{"compound": "wurtzite GaN co-doped with Zn (16.7% of cation sites) and Hf (16.7% of cation sites)", "system": "(0001) film at +2% biaxial strain, one quasi-random Ga32Zn8Hf8N48 cell, lowest unconstrained path found for polarization reversal in 48 formula units", "method": "r²SCAN+rVV10", "remark": "not checked against measurements", "switching barrier [meV per formula unit]": 80.3}
{"compound": "amorphous Ga-Zn oxide (Ga:Zn = 1:5)", "system": "H atom (neighbours Ga at 1.64 Å (which has 3 O), Ga at 1.73 Å (3 O); nearest O at 2.31 and 2.55 Å) at an O vacancy holding one H (charge 0; as H on metal; the missing O was bonded to 2 Ga and 1 Zn; nearest metals Ga at 1.9 Å, Ga at 2.1 Å, Zn at 2.5 Å, Zn at 2.8 Å and Zn at 2.8 Å)", "method": "LAK on r²SCAN geometries", "remark": "a learned potential made the glass; it may ionize in a larger cell; this form is never the stable one in HSE06", "net s spin on the atom (in its PAW sphere) [electrons]": 0.001}
{"compound": "interstitial P in the subsurface of Al-terminated Al₃Ti(110)", "system": "1.4 P atoms/nm², most stable site 2.15 to 5 Å deep", "method": "BEEF-vdW on rescaled rev-vdW-DF2 geometries", "remark": "the same calculation in rev-vdW-DF2 missed its lab check on pure metals; metastable, as a structure with a displaced host atom lies over 1 eV lower", "absorption energy (P taken from gaseous PH3 minus 3/2 H2, negative if exothermic) [eV]": 1.20, "energy relative to P on the surface [eV]": 2.15}
{"compound": "α-cristobalite SiO2(101) with 4.9 single silanols per nm²", "system": "band of the symmetric Si-C stretch of CH3 bonded to Si (one mode per cell) at the reacting site after the step O-H* + SiMe3(NMe2) → O-SiMe3* + HNMe2, 1.6 nm² cell", "method": "r²SCAN+rVV10", "remark": "the product may have lower forms", "mean length of the stretching bonds [Å]": 1.861, "Cartesian force constant between the bond's two atoms (along the bond) [eV/Å²]": 15.1}
{"compound": "reaction SiH2SiH2* → 2 SiH2* on Ni-terminated δ-Ni2Si(100) (axes b < a < c) precovered with 13.4 Si per nm²", "system": "1.05 nm² cell", "method": "rev-vdW-DF2", "remark": "the barrier may be too high, as the path starts above the reactants' lowest state; the saddle has no imaginary mode on a rigid slab", "Si-Si distance in the transition state (breaking bond) [Å]": 2.63, "net Bader charge on the adsorbate in the transition state [e]": 0.15, "zero-point correction to the forward barrier [eV]": -0.03}
{"compound": "HfO₂:(Y,Nb) in the polar Pca2₁ phase, on 6.25% and 6.25% of cation sites respectively", "system": "(001) film at -2% biaxial strain, one quasi-random Hf28Y2Nb2O64 cell, uniform polarization reversal with the polar and spacer layers swapping roles", "method": "HSE06 on r²SCAN+rVV10 geometries", "remark": "not checked against measurements", "switching barrier [meV per formula unit]": 66.3}
{"compound": "β-gallia", "space_group": "C2/m", "system": "calcium–vacancy complex (Ca_Ga–V_Ga), on the Ga site with 4 O neighbours at a mean 1.84 Å and the Ga site with 6 O neighbours at a mean 2.00 Å, net spin 2 μB at charge +2 and 1 μB at charge +1, in a metastable form at charge +2 and +1", "method": "HSE06", "remark": "one charge is never the lowest (negative U); the same atoms are lower as another defect; may be a broken-symmetry spin state; the host also self-traps holes; such energies were too low in their lab check", "vertical photoionization energy (hole release from charge +2) [eV]": 1.56}
{"compound": "hexagonal wurtzite ZnO(0001) surface hydroxylated with 5.6 bridge-bonded OH per nm²", "system": "reaction O-H* + Ga(NMe2)3 → O-Ga(NMe2)2* + HNMe2 (first ligand exchange), 1.08 nm² cell", "method": "r²SCAN+rVV10", "remark": "this method missed its lab check on barriers; a higher saddle may lie on the way; a more strongly bound state lies off this path; the polar slab has an unscreened field", "activation barrier (from the adsorbed state) [eV]": 0.68}
{"compound": "ordered Hf₀.₅Zr₀.₅O₂", "space_group": "Pc", "system": "carbon replacing oxygen (C_O), on the O site with 2 Hf + 2 Zr neighbours at a mean 2.19 Å, and after taking an electron on the O site with 2 Hf + 2 Zr neighbours at a mean 2.19 Å, net spin 0 μB at charge +4 and 1 μB at charge +3, in a metastable form at charge +3", "method": "HISS", "remark": "it has rearranged away from the named sites; such values missed their lab check", "relaxation energy (charge +4, from the geometry of charge +3) [eV]": 1.40, "Huang Rhys factor (charge +4, from the geometry of charge +3)": 51, "effective phonon energy (charge +4, along the +4/+3 configuration coordinate) [meV]": 23, "relaxation energy (charge +3, from the geometry of charge +4) [eV]": 1.22, "Huang Rhys factor (charge +3, from the geometry of charge +4)": 45, "effective phonon energy (charge +3, along the +4/+3 configuration coordinate) [meV]": 22}
{"compound": "surface-hydroxylated (0001) α-Al₂O₃ (areal density of bridging OH = 15.3 nm⁻²)", "system": "C atom (in a molecule with no bond to the surface; bonded to 3 H and C; one of 2 alike) of intact adsorbed Hf(MeCp)2Me(OMe), coverage 0.73 per nm²", "method": "r²SCAN ΔSCF on r²SCAN+rVV10 geometries", "remark": "its lab check passed, but had no case like this", "core-level C 1s binding energy (from the vacuum level of the adsorbate-free surface, calibrated to one measured line) [eV]": 289.49}
{"compound": "InGaZnO₄ (amorphous, surface OH: 6.9 nm⁻²)", "system": "band of the O-H stretch of hydrogen-bonded OH bonded to Ga and In (the lower in wavenumber of 2 such; one mode per cell) at the reacting site after the step O-H* + MoO2Cl2 → O-MoO2Cl* + HCl, 1.2 nm² cell", "method": "PBEsol", "remark": "not checked against measurements; one small patch, and a learned potential made the glass; the product may have lower forms", "infrared intensity (per cell, field normal to the surface) [km/mol]": 16}
{"compound": "zinc-blende gallium(III) arsenide", "system": "gold replacing gallium (Au_Ga), net spin 2 μB at charge 0 and 1 μB at charge -1", "method": "HSE06 + one-dimensional multiphonon theory", "remark": "the spin is unsure; from an extrapolated curve; other routes probably dominate; such values missed their lab check badly, and real capture can be far faster", "direct multiphonon capture cross-section at 300 K (hole capture at charge -1) [cm²]": 3.7e-16, "direct multiphonon capture cross-section at 150 K (hole capture at charge -1) [cm²]": 2e-17, "direct multiphonon capture cross-section at 450 K (hole capture at charge -1) [cm²]": 1.7e-15, "direct multiphonon capture coefficient at 300 K (hole capture at charge -1) [cm³/s]": 5.7e-09, "activation energy of the capture cross-section near 300 K (hole capture at charge -1) [eV]": 0.11}